Computed values

Crystal & Space group & Functional & ΔH$_f$ [eV per atom] & experiment \\
\hline
MnOsAl$_3$ & I4mm, No. 107 & r2SCAN & -0.39 & - \\
YTaRu3OsSn2 & Pmm2 & r2SCAN & -0.39 & - \\
TiB4 & Immm & PBEsol & -0.27 & - \\
WMo$_2$Tc$_3$Al & P4$_2$/mmc, No. 131 & r2SCAN & -0.09 & - \\
ZrN & P-3m1 & PBEsol & -1.90 & ZrN (Fm-3m): formation enthalpy -87 kcal/mol (298 K) \\
KLuPt$_2$ & R-3m, No. 166 & r²SCAN+rVV10 & -0.46 & - \\
Ca4AuTe3 & Pm-3m & r2SCAN & -1.51 & - \\
YScTe$_2$Se$_2$ & P2$_1$/c, No. 14 & r2SCAN & -1.52 & - \\
KTlMoO$_4$ & C2/m, No. 12 & r²SCAN+rVV10 & -1.99 & - \\
KSrI$_3$ & R3c, No. 161 & r2SCAN & -1.85 & - \\
Fe$_5$O$_6$ & P2$_1$, No. 4 & r²SCAN+U & -1.53 & - \\
TiRuO$_4$ & P2$_1$/c, No. 14 & r2SCAN & -2.23 & - \\
NaLaIn4I8 & I-4 & r2SCAN & -1.00 & - \\
HfAuSn & F-43m & r2SCAN & -0.27 & - \\
Nb$_4$Ni$_8$Zn$_3$Al & Pm-3m, No. 221 & r2SCAN & -0.29 & - \\
ordered Ge$_{0.5}$Si$_{0.5}$O$_2$ & Cmmm, No. 65 & HSE06 & -2.20 & - \\
Ga$_2$Si$_2$O$_7$ & C2/m, No. 12 & r2SCAN & -2.54 & - \\
BiVTeO$_6$ & P2$_1$2$_1$2, No. 18 & r2SCAN & -1.65 & - \\
K$_2$Cr$_3$Hf$_4$Si$_3$O$_{24}$ & C2, No. 5 & r2SCAN & -2.79 & - \\
titanium(II) oxide & P6$_3$/mmc, No. 194 & r²SCAN+U & -2.52 & TiO (phase not stated): formation enthalpy -542.7 kJ/mol (298.15 K) \\
TiNb$_2$ & P-3m1, No. 164 & r²SCAN+rVV10 & 0.03 & - \\
ordered ZnGeAs$_{0.5}$P$_{1.5}$ & C2, No. 5 & r²SCANh & -0.28 & - \\
CaSc$_4$B$_4$ON$_2$ & P-3m1, No. 164 & PBEsol & -1.53 & - \\
Be$_3$SiP$_2$Se$_2$ & P-4m2, No. 115 & r2SCAN & -0.69 & - \\
LiWO$_2$ & C2/c, No. 15 & r²SCAN+U & -1.83 & - \\
LiCd$_2$ & P6$_2$22, No. 180 & r2SCAN & -0.16 & - \\
Sc$_6$As$_5$Se & C2/m, No. 12 & r2SCAN & -1.67 & - \\
Ca2HBr2F & P-4m2 & r2SCAN & -2.42 & - \\
MnGaAl2Sb3Se & R3m & HSE06 & -0.45 & - \\
Y3O4Br & Cmcm & r2SCAN & -3.58 & - \\
Ca3Hg3Sb4 & Cm & r2SCAN & -0.61 & - \\
BeCN$_2$ & Cmc2$_1$, No. 36 & HSE06 & -0.54 & - \\